First-principles data

ordered In0.25Ga0.75S in P3m1 was studied in rev-vdW-DF2 (remark: doubtful: it includes the strain energy of another functional's geometry), where its enthalpy of formation equals -0.71 eV per atom. VCa3CAs2 in P-6m2 was studied in PBEsol, where its enthalpy of formation equals -0.26 eV per atom. LiRuGa2 in Fm-3m was studied in r2SCAN (remark: doubtful: it includes the strain energy of another functional's geometry), where its enthalpy of formation equals -0.37 eV per atom. Within r²SCAN+D3(BJ), In3PAsSb in Cm (remark: doubtful: it includes the strain energy of another functional's geometry) is found to have an enthalpy of formation of -0.30 eV per atom. VO2 in I4/m was studied in PBE, where its enthalpy of formation equals -2.33 eV per atom. In the lab, V2O4 (P21/c) shows a formation enthalpy of -342 kcal/mol, or -2.47 eV/atom (298 K). Within PBE, SnZrBa2O6 in P4/mmm is found to have an enthalpy of formation of -2.77 eV per atom. Within MACE-MPA-0 (machine-learned potential), V2NbCN2 in Pm is found to have an enthalpy of formation of -0.59 eV per atom. Within PBE, SnCO4 in C2/m (remark: doubtful: it includes the strain energy of another functional's geometry) is found to have an enthalpy of formation of -0.92 eV per atom. Within LDA, AlIn2Sb3 in C2221 is found to have an enthalpy of formation of -0.11 eV per atom. Within MACE-MPA-0 (machine-learned potential), ScBO3 in Pmmn is found to have an enthalpy of formation of -3.09 eV per atom. CdIr3N in Pm-3m was studied in PET-OMat-S (machine-learned potential), where its enthalpy of formation equals 0.53 eV per atom. TaLuO4 in Pc was studied in RPBE, where its enthalpy of formation equals -3.10 eV per atom. Within r2SCAN, NbO2F in Amm2 (remark: doubtful: it includes the strain energy of another functional's geometry) is found to have an enthalpy of formation of -2.84 eV per atom. Within MACE-MPA-0 (machine-learned potential), Co9PtFeMn in P3m1 is found to have an enthalpy of formation of 0.01 eV per atom. Within LDA, BiGaSe2Te in R3m (remark: doubtful: it includes the strain energy of another functional's geometry) is found to have an enthalpy of formation of -0.27 eV per atom. Within r2SCAN, ordered Pt2Ge0.75Si0.25 in Pmm2 is found to have an enthalpy of formation of -0.27 eV per atom. Within PBE, Pb2Si4C3Ge3 in P3m1 (remark: doubtful: it includes the strain energy of another functional's geometry) is found to have an enthalpy of formation of 0.65 eV per atom. Within PET-OMat-S (machine-learned potential), Pb2CoMnY2 in P-4m2 is found to have an enthalpy of formation of -0.21 eV per atom. HgPbSSe in P4/mmm was studied in PBEsol, where its enthalpy of formation equals -0.26 eV per atom. WMo3S8 in P-6m2 was studied in PET-OMat-S+D3(BJ) (machine-learned potential), where its enthalpy of formation equals -1.00 eV per atom. Al2TeSe in R3m was studied in PBE+D3(BJ), where its enthalpy of formation equals -0.44 eV per atom. VSnS2Se2 in P-6m2 was studied in LDA (remark: doubtful: it includes the strain energy of another functional's geometry), where its enthalpy of formation equals -0.48 eV per atom. Within PBEsol, Pb2CGe in P3m1 is found to have an enthalpy of formation of 1.04 eV per atom. WSi3C4 in P3m1 was studied in PET-MAD-S 1.6 (machine-learned potential), where its enthalpy of formation equals -0.04 eV per atom. Within PET-OMAD-S (machine-learned potential), ZrSi3C2Ge2 in P3m1 is found to have an enthalpy of formation of 0.02 eV per atom. ordered Zr0.5Hf0.5Ge in Immm was studied in PBEsol (remark: doubtful: it includes the strain energy of another functional's geometry), where its enthalpy of formation equals -0.60 eV per atom. ZnTaB4 in Pmmm was studied in PBE, where its enthalpy of formation equals -0.14 eV per atom. Within LDA, NbAlSr2O6 in P4/mmm (remark: doubtful: it includes the strain energy of another functional's geometry) is found to have an enthalpy of formation of -3.36 eV per atom. GaIn2P2As in Imm2 was studied in r2SCAN, where its enthalpy of formation equals -0.41 eV per atom. Within PBEsol, CuCo3 in P-3m1 is found to have an enthalpy of formation of 0.03 eV per atom. Within PBEsol, Hf3ZrCN3 in I4mm is found to have an enthalpy of formation of -1.95 eV per atom. Within PBEsol, MgCd2ZnSe4 in Cm is found to have an enthalpy of formation of -0.74 eV per atom.